BaSr3O4 (Pm-3m, #221) was studied in LDA+SOC, where its lowest q = 0 optical phonon frequency ν_opt (minus sign if imaginary) equals 68.85 cm^-1.